DFT results

| Formula | Symmetry | System | Functional | Remark | Surface energy [J/m2] |
|---|---|---|---|---|---|
| BaAu2 | P6/mmm | (11-20) surface, 12.0 Å film | PBE+D3(BJ) | doubtful: it includes the strain energy of another functional's geometry | 0.9 |
| PdNiGe2 | Pmc2_1, no. 26 | (010) slab, film thickness 6.0 Å | DFT (r2SCAN) | doubtful: it includes the strain energy of another functional's geometry | 1.5 |
| NiCu2Al | R-3m, no. 166 | (11-20) slab, film thickness 5.2 Å | DFT (PBEsol) | - | 1.7 |
| SrCaSbI | P4/mmm, no. 123 | (110) slab, film thickness 6.6 Å | WC | doubtful: it includes the strain energy of another functional's geometry | 0.3 |